DFT results

D03 Cu3Al [Fm-3m], Pt substituting for Cu (next to 4 Al and 4 Cu), 1 in 24 | LDA | lattice constant a 5.717 Å | mean distance from the doped site to its 8 nearest neighbours 2.531 Å | change in volume per atom 1.238 %